PtNa$_{2}$I$_{4}$Br$_{2}$ (space group P$\bar{1}$) was studied in DD-r²SCANH, where its calculated energy gap equals 2.2 eV.